Simulation summary

| formula | system | theory | remark | solute binding energy relative to a substitutional site in bulk IrAl, negative if bound [eV] |
|---|---|---|---|---|
| IrAl (CsCl prototype), Σ3 (112)[1-10] symmetric tilt grain boundary, Ta on Al site | substitutional at the most compressed Al site, one solute per 0.88 nm² | r²SCAN | not checked against measurements | -0.53 |